Computed values

According to r²SCAN+rVV10, O2 on a β-Si3N4(0001) substrate with NH2 and NH areal densities of 6.0 and 6.0 nm⁻², respectively (intact molecule, surface coverage 0.67 nm^-2) (remark: not checked against measurements) has an adsorption energy (negative if bound) of -0.13 eV. According to rev-vdW-DF2//r²SCAN+rVV10, dicobalt hexacarbonyl tert-butylacetylene adsorbed on Si(100)-(2×1), with one OH and one H on each dimer, and every OH on the same side of the row (intact molecule, surface coverage 0.42 nm^-2) (remark: not checked against measurements) has an adsorption energy (negative if bound) of -0.70 eV. At the optB88-vdW//rev-vdW-DF2 level, N2H4* on PhEt-covered Mo(110) (1.7 PhEt nm⁻²) (1.75 nm² cell, PhEt: ethylbenzene) (remark: the same calculation in rev-vdW-DF2 missed its lab check on clean surfaces; the search may have missed a lower arrangement of the layer) shows an adsorption energy (negative if bound) of -1.29 eV. According to rev-vdW-DF2, SiF3CH3 adsorbed on Si-terminated MnP-type RhSi(011) (axes b < a < c) (remark: this method missed its lab check) has an adsorption energy (negative if bound) of -0.32 eV and a formation energy (against CH4(g), SiH4(g), HF(g) and H2(g)) of -4.19 eV. According to ωB97M-V//r²SCAN+rVV10, adsorbed InCl3 on an unsupported MoS2 monolayer (intact molecule, surface coverage 0.72 nm^-2) (remark: not checked against measurements; counts from the monomer, though the vapour can be largely dimers) has an adsorption energy (negative if bound) of -0.83 eV. According to HSE06-D3//r²SCAN+rVV10, RuCp2 adsorbed on chlorinated monoclinic HfO2(-111), with 2.3 terminal Cl and 6.9 bridging Cl per nm² (intact molecule, surface coverage 0.76 nm^-2) (remark: not checked against measurements) has an adsorption energy (negative if bound) of -0.59 eV. According to HSE06-D3//r²SCAN+rVV10, HfCl4 adsorbed on GaN(0001) with NH2 on 3/4 of the top Ga atoms and NH3 on the remaining 1/4 (intact molecule, surface coverage 0.95 nm^-2) (remark: not checked against measurements; the slab has an unscreened polarization field) has an adsorption energy (negative if bound) of -1.95 eV. According to rev-vdW-DF2//r²SCAN+rVV10, Ru(EtCp)2 adsorbed on 4H-SiC(0001), with one H on each top Si atom (intact molecule, surface coverage 1.02 nm^-2) (remark: not checked against measurements) has an adsorption energy (negative if bound) of -0.58 eV. According to HSE06-D3//r²SCAN+rVV10, SiMe2(NMe2)2 adsorbed on α-cristobalite SiO2(101) with 4.9 Si-CH3 per nm² (coverage 0.61 per nm², intact) (remark: not checked against measurements) has an adsorption energy (negative if bound) of -0.52 eV. At the r²SCAN+rVV10//rev-vdW-DF2 level, HCl adsorbed on Co/Si-terminated CoSi(100) (remark: the same calculation in rev-vdW-DF2 missed its lab check; the slab's lower magnetic state isn't used) shows an adsorption energy (negative if bound) of -0.57 eV. At the ωB97M-V//r²SCAN+rVV10 level, the F2/α-Al2O3(0001) adsorption system, fluorinated surface with 15.3 bridging fluorine atoms/nm² (intact molecule, surface coverage 0.73 nm^-2) (remark: not checked against measurements) shows an adsorption energy (negative if bound) of -0.10 eV. At the rev-vdW-DF2//r²SCAN+rVV10 level, In(acac)3 adsorbed on hydroxylated β-Ga2O3(010), with 5.8 terminal OH and 5.8 bridging OH per nm² (intact molecule, surface coverage 0.49 nm^-2) (remark: not checked against measurements; partly dissociated, with a bond stretched by over 18%) shows an adsorption energy (negative if bound) of -1.22 eV. According to RPBE//rev-vdW-DF2, Ir(MeCp)(chd) adsorbed on Ir(111) precovered with 5.6 CO per nm² (1.61 nm² cell, chd: 1,3-cyclohexadiene) (remark: the same calculation in rev-vdW-DF2 missed its lab check on clean surfaces; includes a transfer of charge that depends on the cell, and is probably overstated) has an adsorption energy (negative if bound) of 0.74 eV. At the r²SCAN+rVV10 level, H2O adsorbed on TiN(111), with a full layer of F in the places of the next N (coverage 1.08 per nm², intact) (remark: not checked against measurements; an idealized termination) shows an adsorption energy (negative if bound) of -0.15 eV. At the RPBE//rev-vdW-DF2 level, CH3OH coadsorbed with acac on Rh(111) (acac preadsorbed at 1.9 nm⁻²) (1.57 nm² cell, acac: acetylacetonate) (remark: the same calculation in rev-vdW-DF2 missed its lab check on clean surfaces) shows an adsorption energy (negative if bound) of -0.05 eV. At the rev-vdW-DF2 level, MoCl5 adsorbed on bare TiSi2(001), Strukturbericht type C54 (intact molecule, surface coverage 0.64 nm^-2) (remark: not checked against measurements; the thin slab distorts; the surface is metastable, as it has a lower form; at best metastable, as a reacted form is lower in r2SCAN+rVV10) shows an adsorption energy (negative if bound) of -7.06 eV. At the rev-vdW-DF2//r²SCAN+rVV10 level, atomic N adsorbed on a free monolayer of WS2 (coverage 0.72 per nm²) (remark: not checked against measurements; at best metastable, as a reacted form is lower in r2SCAN+rVV10) shows an adsorption energy (negative if bound) of -1.48 eV and an adsorption energy (against half a free N2 molecule) of 3.68 eV. At the rev-vdW-DF2 level, CF2CCHC(CF2)OH* on Al-terminated θ-CuAl2(001) (remark: this method missed its lab check; some starts fell apart, so it may be short-lived) shows an adsorption energy (negative if bound) of -3.28 eV and a formation energy (against H2O(g), CH4(g), HF(g) and H2(g)) of 8.03 eV. At the rev-vdW-DF2 level, Al(EtCp) adsorbed on Al/Co-terminated CoAl(110) (remark: this method missed its lab check) shows an adsorption energy (negative if bound) of -3.20 eV and a formation energy (against Al(s), CH4(g) and H2(g)) of 4.65 eV. At the HSE06-D3//r²SCAN+rVV10 level, AlMe3 adsorbed on hydroxylated hexagonal La2O3(0001), with 10.0 OH per nm² (intact molecule, surface coverage 0.83 nm^-2) (remark: not checked against measurements; one of several forms of this termination; counts from the monomer, though the vapour can be largely dimers; the surface is metastable, as it has a lower form; a bond of the surface opens) shows an adsorption energy (negative if bound) of -2.41 eV. According to RPBE//rev-vdW-DF2, HCOOH on Cp-precovered Ru(0001) (1.9 Cp/nm²) (slab cell with a surface area of 1.59 nm²) (remark: the same calculation in rev-vdW-DF2 missed its lab check on clean surfaces) has an adsorption energy (negative if bound) of 0.08 eV. At the rev-vdW-DF2 level, CH3CH(CH3)NCCH2 adsorbed on Ni/Si-terminated NiSi(111) (remark: this method missed its lab check) shows an adsorption energy (negative if bound) of -2.68 eV and a formation energy (against CH4(g), NH3(g) and H2(g)) of 3.48 eV. At the RPA@PBEsol//r²SCAN+rVV10 level, H2S/chlorinated rutile-TiO2(110) (Cl_t 2.6 nm⁻², Cl_br 2.6 nm⁻²) (intact molecule, surface coverage 0.87 nm^-2) (remark: not checked against measurements; depends on the slab's thickness) shows an adsorption energy (negative if bound) of -0.76 eV. At the rev-vdW-DF2 level, CpH adsorbed on Hf/N-terminated HfN(100) (remark: this method missed its lab check; the program warned about an electronic state) shows an adsorption energy (negative if bound) of -1.72 eV and a formation energy (against CH4(g) and H2(g)) of 4.28 eV.